Relaxed structures from a DFT study of Cu on Ga's site at the Ga core of the 30° Shockley partial in GaSb (F-43m)

They can include metastable forms and reference structures, such as a clean host or a free molecule. Learned potentials proposed many of the starting structures, and made any amorphous part.

The defect in the dipole's cell (CuGa287Sb288), relaxed in r2SCAN:
576
Lattice="23.1983 -21.2788 1.0439 21.9976 21.2788 -0.9209 0 0 17.3492" pbc="T T T"
Sb 13.517 10.2 -0.403
Ga 16.039 11.082 -0.265
Ga 31.078 11.06 -0.309
Sb 16.061 13.753 -0.254
Sb 18.605 6.648 -0.207
Sb 26.131 6.622 -0.167
Ga 21.118 7.518 -0.171
Ga 28.627 7.5 -0.22
Sb 21.087 10.174 -0.187
Sb 28.594 10.153 -0.227
Ga 23.595 11.05 -0.177
Ga 18.588 14.614 -0.157
Ga 26.095 14.589 -0.166
Ga 18.672 3.992 -0.13
Ga 26.204 3.968 -0.107
Sb 23.595 13.707 -0.139
Sb 26.125 17.245 -0.085
Sb 18.66 17.273 -0.062
Ga 23.829 0.43 0.049
Ga 21.181 18.153 -0.032
Sb 14.021 -0.48 0.149
Ga 16.463 0.454 0.056
Ga 14.04 -3.144 0.306
Ga 29.059 -3.105 0.254
Sb 34.313 -3.809 0.394
Ga 11.613 -6.831 0.505
Ga 34.191 -6.483 0.498
Sb 11.631 -4.216 0.511
Sb 9.082 -7.586 0.642
Ga 6.612 -3.13 0.774
Cu 36.743 -3.045 0.897
Sb 6.655 -0.451 0.936
Ga 4.219 0.484 1.048
Sb 44.601 -0.458 1.186
Ga 42.122 0.438 1.254
Sb 4.572 3.125 1.308
Ga 7.128 3.997 1.375
Sb 36.94 -0.542 1.532
Sb 7.186 6.659 1.476
Ga 37.313 4.039 1.642
Sb 37.358 6.682 1.675
Ga 9.722 7.518 1.684
Ga 12.26 11.14 1.731
Sb 12.362 3.05 1.828
Sb 34.842 3.177 1.831
Ga 32.364 7.554 1.806
Sb 32.344 10.195 1.832
Ga 14.868 3.985 1.944
Sb 14.812 6.647 1.852
Sb 29.889 6.628 1.939
Ga 17.328 7.532 1.945
Sb 17.31 10.197 1.915
Ga 27.344 11.036 1.95
Sb 10.372 -0.674 2.006
Ga 29.951 3.972 2.007
Sb 22.375 6.628 2.008
Ga 24.878 7.505 2.002
Sb 24.845 10.159 1.988
Ga 19.828 11.064 1.977
Sb 19.841 13.723 2.013
Sb 27.335 13.688 1.983
Ga 22.353 14.601 2.04
Sb 32.527 -0.447 2.139
Sb 19.942 3.096 2.062
Sb 27.464 3.083 2.065
Ga 22.446 3.973 2.073
Sb 22.407 17.259 2.132
Ga 24.913 18.154 2.112
Sb 25.131 -0.457 2.208
Ga 20.097 0.445 2.24
Ga 27.626 0.428 2.164
Sb 17.61 -0.448 2.287
Ga 12.738 0.442 2.261
Sb 20.269 -18.172 2.395
Ga 22.77 -17.267 2.356
Sb 22.837 -14.611 2.437
Ga 25.347 -13.724 2.443
Ga 22.83 -6.643 2.439
Sb 22.767 -3.988 2.368
Ga 17.755 -3.103 2.395
Ga 25.271 -3.109 2.37
Ga 17.85 -13.718 2.507
Sb 17.855 -11.065 2.529
Sb 25.37 -11.067 2.472
Ga 20.353 -10.181 2.478
Ga 27.886 -10.184 2.514
Sb 20.329 -7.527 2.458
Sb 27.876 -7.527 2.486
Ga 15.316 -6.666 2.54
Sb 15.275 -4.009 2.484
Sb 30.349 -3.977 2.464
Ga 32.874 -3.083 2.457
Ga 30.393 -6.635 2.557
Ga 10.341 -3.264 2.617
Sb 32.948 -11.078 2.672
Ga 12.852 -10.23 2.668
Sb 12.838 -7.586 2.697
Sb 35.473 -7.452 2.694
Ga 34.835 0.655 2.698
Ga 7.829 -6.716 2.828
Ga 37.99 -6.538 2.909
Sb 7.846 -4.072 2.888
Sb 38.053 -3.833 2.96
Ga 8.116 0.457 2.994
Ga 40.608 -3.112 3.166
Sb 3.056 -0.456 3.221
Ga 0.583 0.458 3.289
Sb 40.896 -0.456 3.422
Ga 38.42 0.414 3.53
Sb 8.437 3.074 3.529
Sb 38.546 3.098 3.764
Ga 11.003 3.894 3.92
Sb 10.999 6.588 3.885
Ga 36.113 7.547 3.862
Sb 13.515 10.205 3.929
Ga 33.633 4.143 3.989
Sb 33.596 6.757 3.983
Ga 13.517 7.521 3.992
Ga 31.097 11.049 4.025
Sb 18.598 6.64 4.129
Ga 28.638 7.513 4.112
Sb 21.088 10.172 4.147
Sb 28.601 10.164 4.108
Ga 16.03 11.106 4.055
Sb 16.043 13.791 4.065
Sb 16.151 3.096 4.156
Sb 31.209 3.081 4.161
Ga 18.666 3.981 4.209
Ga 26.207 3.967 4.228
Sb 26.143 6.622 4.167
Ga 21.112 7.514 4.167
Ga 23.597 11.052 4.16
Sb 23.607 13.71 4.195
Ga 18.579 14.615 4.179
Ga 26.112 14.596 4.169
Sb 26.162 17.256 4.248
Ga 31.277 0.399 4.308
Sb 23.714 3.086 4.252
Sb 18.649 17.272 4.293
Ga 21.167 18.158 4.316
Sb 28.804 -0.46 4.391
Sb 21.393 -0.449 4.393
Ga 16.294 0.449 4.425
Ga 23.881 0.435 4.369
Sb 24.005 -18.158 4.518
Ga 26.526 -17.257 4.529
Ga 21.509 -3.104 4.528
Sb 13.793 -0.475 4.543
Ga 19.03 -17.273 4.583
Sb 26.601 -14.601 4.615
Ga 21.589 -13.724 4.615
Sb 21.602 -11.067 4.644
Ga 24.109 -10.183 4.638
Sb 24.089 -7.527 4.617
Ga 26.6 -6.65 4.64
Ga 19.077 -6.648 4.628
Sb 19.018 -3.993 4.562
Sb 26.542 -3.996 4.562
Ga 14.013 -3.126 4.647
Ga 29.052 -3.105 4.597
Sb 19.09 -14.615 4.658
Ga 29.124 -13.718 4.678
Sb 29.161 -11.054 4.697
Ga 16.607 -10.189 4.709
Sb 16.584 -7.538 4.694
Sb 34.257 -3.86 4.732
Sb 14.121 -11.095 4.804
Ga 31.687 -10.164 4.814
Sb 31.705 -7.489 4.753
Ga 34.228 -6.542 4.841
Ga 11.551 -6.657 4.851
Sb 11.527 -3.985 4.863
Sb 9.076 -7.58 4.979
Ga 6.674 -3.142 5.104
Ga 36.842 -3.069 5.202
Sb 6.922 -0.475 5.212
Ga 34.894 0.69 5.209
Ga 4.422 0.456 5.339
Sb 44.522 -0.453 5.56
Ga 42.045 0.457 5.647
Sb 4.599 3.114 5.635
Sb 37.187 -0.456 5.728
Ga 7.141 3.986 5.694
Sb 7.195 6.651 5.801
Ga 37.343 4.057 5.944
Sb 37.369 6.695 6.011
Ga 9.726 7.51 6.016
Sb 34.874 3.193 6.094
Ga 12.258 11.115 6.076
Sb 12.323 3.032 6.185
Sb 14.798 6.632 6.193
Ga 32.359 7.56 6.187
Sb 17.301 10.196 6.237
Sb 32.344 10.199 6.188
Ga 14.848 3.962 6.287
Ga 29.942 3.978 6.308
Sb 22.378 6.627 6.341
Sb 29.882 6.634 6.278
Ga 17.316 7.527 6.274
Ga 24.881 7.503 6.334
Sb 24.845 10.156 6.323
Ga 27.344 11.031 6.289
Ga 19.824 11.056 6.309
Sb 19.843 13.716 6.342
Sb 27.331 13.681 6.326
Sb 32.735 -0.386 6.419
Sb 19.948 3.096 6.395
Sb 27.458 3.085 6.406
Ga 22.45 3.973 6.409
Ga 22.356 14.599 6.368
Ga 24.925 18.159 6.436
Ga 20.124 0.445 6.534
Sb 22.418 17.257 6.46
Sb 17.644 -0.453 6.556
Sb 25.095 -0.458 6.576
Ga 27.575 0.431 6.55
Sb 20.257 -18.159 6.743
Ga 22.764 -17.261 6.7
Sb 22.766 -3.988 6.712
Ga 17.757 -3.107 6.719
Ga 25.269 -3.11 6.71
Sb 22.834 -14.605 6.777
Ga 17.86 -13.708 6.84
Ga 25.344 -13.713 6.783
Sb 25.374 -11.056 6.81
Ga 20.356 -10.176 6.819
Sb 20.328 -7.523 6.802
Sb 27.89 -7.514 6.823
Ga 22.829 -6.642 6.781
Sb 15.277 -4.014 6.803
Sb 30.381 -3.956 6.797
Ga 32.903 -3.025 6.829
Ga 12.57 0.425 6.763
Sb 17.859 -11.058 6.87
Ga 27.892 -10.174 6.855
Ga 15.322 -6.669 6.865
Ga 30.412 -6.621 6.894
Sb 32.946 -11.089 7.01
Ga 12.852 -10.232 6.972
Sb 12.841 -7.59 6.963
Sb 35.472 -7.486 7.059
Ga 10.312 -3.261 7.142
Ga 7.824 -6.728 7.172
Ga 38.002 -6.633 7.302
Sb 7.823 -4.087 7.261
Sb 38.049 -3.969 7.429
Ga 40.591 -3.11 7.514
Sb 3.115 -0.45 7.483
Ga 7.942 0.481 7.501
Ga 0.639 0.46 7.57
Sb 10.294 -0.668 7.753
Sb 40.773 -0.447 7.808
Sb 8.396 3.094 7.886
Ga 38.282 0.48 7.975
Sb 38.515 3.14 8.112
Sb 10.986 6.589 8.229
Ga 36.111 7.558 8.199
Ga 10.979 3.902 8.27
Ga 33.642 4.002 8.312
Sb 33.627 6.659 8.317
Ga 13.51 7.513 8.334
Sb 13.516 10.19 8.272
Sb 28.595 10.152 8.448
Ga 16.042 11.064 8.405
Ga 31.079 11.057 8.365
Sb 16.07 13.729 8.427
Sb 16.169 3.094 8.491
Sb 31.175 3.113 8.489
Ga 18.671 3.992 8.538
Sb 18.603 6.648 8.459
Sb 26.131 6.622 8.508
Ga 21.116 7.516 8.5
Ga 28.628 7.5 8.455
Sb 21.087 10.172 8.482
Ga 23.595 11.049 8.495
Sb 23.596 13.705 8.531
Ga 18.594 14.601 8.515
Ga 26.097 14.589 8.506
Ga 31.404 0.469 8.563
Sb 23.709 3.086 8.592
Ga 26.204 3.97 8.567
Sb 26.127 17.245 8.589
Sb 18.661 17.259 8.619
Ga 21.183 18.155 8.647
Sb 21.337 -0.448 8.744
Sb 28.91 -0.449 8.69
Ga 23.827 0.432 8.723
Ga 16.463 0.454 8.73
Sb 24.016 -18.158 8.849
Sb 14.021 -0.48 8.823
Ga 19.02 -17.268 8.932
Ga 26.537 -17.26 8.855
Sb 26.605 -14.604 8.944
Sb 19.002 -3.988 8.901
Sb 26.555 -3.985 8.896
Ga 21.495 -3.101 8.865
Ga 29.07 -3.1 8.931
Sb 19.084 -14.611 8.999
Ga 21.585 -13.723 8.955
Ga 29.131 -13.73 9.009
Sb 21.606 -11.066 8.982
Sb 29.161 -11.064 9.033
Ga 16.596 -10.189 9.047
Ga 24.112 -10.179 8.977
Sb 16.568 -7.536 9.035
Sb 24.098 -7.523 8.953
Ga 19.062 -6.643 8.968
Ga 26.61 -6.642 8.976
Ga 14.039 -3.145 8.981
Sb 14.1 -11.071 9.144
Sb 31.694 -7.497 9.097
Sb 34.226 -3.875 9.101
Ga 31.685 -10.174 9.153
Ga 11.614 -6.833 9.181
Ga 34.215 -6.561 9.196
Sb 11.632 -4.218 9.186
Sb 9.083 -7.588 9.316
Ga 6.615 -3.131 9.448
Ga 36.772 -3.042 9.602
Sb 6.655 -0.452 9.611
Ga 4.218 0.482 9.726
Sb 44.601 -0.457 9.861
Ga 42.124 0.444 9.935
Sb 4.571 3.123 9.984
Sb 36.942 -0.403 10.115
Ga 7.126 3.993 10.05
Sb 7.182 6.654 10.152
Ga 37.315 4.043 10.32
Sb 37.358 6.683 10.351
Ga 9.718 7.508 10.361
Ga 12.257 11.106 10.415
Sb 12.362 3.048 10.503
Sb 34.833 3.201 10.512
Sb 14.811 6.643 10.528
Ga 32.363 7.557 10.483
Sb 32.344 10.197 10.508
Ga 14.867 3.983 10.618
Sb 29.888 6.629 10.615
Ga 17.331 7.522 10.615
Sb 17.314 10.179 10.586
Ga 27.343 11.036 10.624
Ga 19.829 11.057 10.649
Sb 10.372 -0.676 10.681
Sb 19.94 3.1 10.735
Sb 27.462 3.085 10.74
Ga 22.444 3.975 10.747
Ga 29.949 3.973 10.683
Sb 22.373 6.629 10.681
Ga 24.877 7.505 10.676
Sb 24.843 10.159 10.662
Sb 19.847 13.714 10.686
Sb 27.334 13.688 10.656
Ga 22.356 14.598 10.711
Sb 32.52 -0.444 10.812
Ga 27.62 0.431 10.842
Sb 22.409 17.255 10.807
Ga 24.914 18.152 10.785
Sb 25.127 -0.455 10.882
Ga 12.738 0.44 10.936
Ga 20.096 0.448 10.914
Ga 22.768 -17.267 11.033
Sb 22.766 -3.986 11.041
Ga 25.27 -3.108 11.042
Sb 17.609 -0.446 10.961
Sb 20.265 -18.17 11.073
Sb 22.836 -14.612 11.112
Ga 25.347 -13.724 11.118
Sb 25.37 -11.066 11.147
Sb 20.329 -7.525 11.132
Ga 22.829 -6.641 11.112
Sb 30.352 -3.98 11.145
Ga 17.755 -3.101 11.07
Ga 17.85 -13.715 11.182
Sb 17.855 -11.064 11.204
Ga 20.352 -10.179 11.152
Ga 27.886 -10.185 11.19
Sb 27.878 -7.526 11.162
Ga 15.316 -6.665 11.215
Ga 30.395 -6.639 11.242
Sb 15.274 -4.009 11.159
Ga 32.868 -3.063 11.208
Ga 12.853 -10.232 11.347
Ga 10.342 -3.265 11.291
Sb 32.943 -11.092 11.352
Sb 12.839 -7.587 11.375
Sb 35.475 -7.495 11.402
Ga 34.812 0.688 11.364
Ga 7.829 -6.718 11.502
Ga 38.012 -6.651 11.63
Sb 7.847 -4.073 11.562
Ga 8.116 0.454 11.67
Sb 38.059 -3.992 11.758
Ga 40.608 -3.138 11.845
Sb 3.053 -0.458 11.897
Ga 0.578 0.453 11.969
Sb 40.892 -0.482 12.088
Ga 38.423 0.371 12.222
Sb 8.436 3.071 12.204
Sb 38.538 3.067 12.433
Ga 36.115 7.538 12.542
Ga 11.001 3.89 12.595
Sb 10.997 6.581 12.562
Sb 13.517 10.19 12.614
Ga 33.625 4.153 12.669
Sb 33.592 6.763 12.665
Ga 13.515 7.512 12.671
Ga 31.096 11.05 12.701
Ga 16.043 11.062 12.741
Sb 16.151 3.096 12.832
Sb 31.206 3.08 12.837
Sb 18.597 6.64 12.807
Sb 26.141 6.624 12.842
Ga 21.111 7.515 12.842
Ga 28.636 7.515 12.788
Sb 21.087 10.172 12.824
Sb 28.599 10.166 12.783
Ga 23.596 11.052 12.834
Sb 16.067 13.721 12.763
Ga 26.111 14.595 12.843
Sb 23.713 3.088 12.927
Ga 18.666 3.982 12.885
Ga 26.206 3.968 12.904
Sb 23.607 13.71 12.87
Ga 18.587 14.598 12.855
Sb 26.163 17.255 12.922
Ga 23.88 0.436 13.045
Ga 31.275 0.397 12.992
Sb 18.641 17.253 12.973
Ga 21.158 18.146 12.989
Sb 28.801 -0.461 13.063
Sb 21.392 -0.447 13.068
Ga 16.293 0.45 13.101
Sb 24 -18.162 13.196
Ga 26.521 -17.26 13.205
Sb 19.017 -3.993 13.235
Sb 26.534 -3.997 13.233
Ga 21.508 -3.102 13.2
Sb 13.793 -0.475 13.219
Ga 19.019 -17.284 13.263
Sb 19.085 -14.624 13.332
Sb 26.597 -14.604 13.291
Ga 21.583 -13.729 13.289
Sb 21.599 -11.071 13.317
Ga 24.105 -10.185 13.312
Sb 24.085 -7.529 13.29
Ga 26.595 -6.652 13.313
Ga 19.077 -6.647 13.303
Ga 14.013 -3.126 13.322
Ga 29.04 -3.107 13.274
Ga 29.121 -13.722 13.353
Sb 29.157 -11.059 13.373
Ga 16.606 -10.19 13.384
Sb 16.584 -7.539 13.37
Sb 31.698 -7.497 13.436
Sb 14.124 -11.102 13.484
Ga 31.682 -10.171 13.493
Ga 11.55 -6.657 13.526
Ga 34.222 -6.559 13.537
Sb 11.527 -3.985 13.538
Sb 34.236 -3.876 13.454
Sb 9.075 -7.58 13.655
Ga 6.674 -3.143 13.778
Sb 6.921 -0.476 13.887
Ga 34.889 0.664 13.882
Ga 36.82 -3.122 13.965
Ga 4.421 0.454 14.014
Sb 44.509 -0.463 14.236
Ga 42.027 0.434 14.329
Sb 4.599 3.112 14.309
Sb 37.177 -0.495 14.408
Ga 7.14 3.985 14.368
Sb 7.194 6.649 14.476
Ga 37.341 4.018 14.622
Sb 37.369 6.666 14.691
Ga 9.725 7.509 14.69
Sb 34.867 3.174 14.763
Ga 12.255 11.122 14.751
Sb 12.323 3.031 14.86
Sb 14.799 6.63 14.872
Ga 32.357 7.562 14.867
Sb 17.307 10.184 14.929
Sb 32.343 10.201 14.866
Ga 14.848 3.961 14.964
Ga 29.94 3.978 14.983
Sb 22.377 6.629 15.017
Sb 29.881 6.634 14.953
Ga 17.32 7.521 14.96
Ga 24.88 7.504 15.009
Sb 24.843 10.158 14.999
Ga 27.342 11.032 14.964
Ga 19.826 11.057 14.988
Sb 19.844 13.715 15.025
Sb 27.329 13.682 15.002
Ga 22.356 14.597 15.046
Sb 32.728 -0.416 15.089
Sb 19.947 3.097 15.072
Sb 27.457 3.083 15.08
Ga 22.449 3.974 15.085
Sb 22.417 17.255 15.132
Ga 24.923 18.158 15.109
Sb 17.644 -0.452 15.232
Sb 25.096 -0.459 15.25
Ga 20.123 0.446 15.21
Ga 27.578 0.428 15.228
Sb 20.244 -18.177 15.42
Ga 22.751 -17.27 15.376
Sb 22.762 -3.99 15.384
Ga 17.758 -3.107 15.394
Ga 25.264 -3.111 15.384
Ga 12.57 0.425 15.438
Sb 22.827 -14.614 15.452
Ga 17.855 -13.72 15.514
Ga 25.337 -13.719 15.458
Sb 17.855 -11.067 15.544
Sb 25.367 -11.062 15.484
Ga 20.352 -10.182 15.493
Ga 27.884 -10.179 15.529
Sb 20.325 -7.527 15.476
Sb 27.879 -7.52 15.495
Ga 15.322 -6.669 15.54
Ga 22.826 -6.645 15.455
Sb 15.278 -4.014 15.478
Sb 30.357 -3.961 15.465
Ga 12.852 -10.233 15.646
Sb 12.841 -7.591 15.638
Ga 30.395 -6.623 15.572
Ga 32.879 -3.06 15.568
Sb 32.946 -11.09 15.686
Sb 35.476 -7.48 15.748
Ga 7.822 -6.727 15.847
Ga 10.31 -3.26 15.816
Ga 38.014 -6.612 15.947
Sb 7.822 -4.086 15.936
Sb 37.985 -3.98 16.221
Ga 40.53 -3.159 16.182
Sb 3.111 -0.45 16.157
Ga 0.634 0.455 16.242
Ga 7.943 0.482 16.175
Sb 10.294 -0.667 16.427
Sb 40.761 -0.483 16.489
Sb 8.397 3.095 16.561
Ga 38.256 0.388 16.704
Sb 38.498 3.084 16.802
Ga 10.98 3.905 16.944
Sb 10.988 6.593 16.903
Ga 36.111 7.549 16.87
Ga 33.644 3.989 16.986
Sb 33.628 6.65 16.991
Ga 13.511 7.519 17.008
Ga 31.419 0.466 17.239
Sb 16.17 3.094 17.167
Sb 31.175 3.11 17.161
Sb 23.709 3.084 17.267
Sb 28.918 -0.452 17.364
Sb 21.338 -0.45 17.419
Sb 24.015 -18.162 17.521
Ga 26.535 -17.261 17.528
Ga 21.496 -3.103 17.54
Ga 18.999 -17.294 17.609
Sb 26.604 -14.605 17.618
Ga 21.576 -13.735 17.63
Sb 24.093 -7.528 17.628
Ga 19.062 -6.646 17.642
Ga 26.604 -6.646 17.65
Sb 19.002 -3.99 17.576
Sb 26.546 -3.988 17.571
Sb 19.073 -14.628 17.673
Ga 29.13 -13.729 17.683
Sb 21.6 -11.075 17.656
Sb 29.16 -11.063 17.706
Ga 16.595 -10.194 17.721
Ga 24.107 -10.186 17.651
Sb 16.568 -7.539 17.71
Sb 14.099 -11.077 17.816
Ga 31.682 -10.166 17.824
Sb 31.693 -7.491 17.764
